Formula	Space group	Theory	Volume [Å³ per atom]
AlInCu2S2Se2	P1, No. 1	r2SCAN	21.3
GaAl3Ni4Mn4Nb4	P-43m, No. 215	MACE-MPA-0 (machine-learned potential)	13.6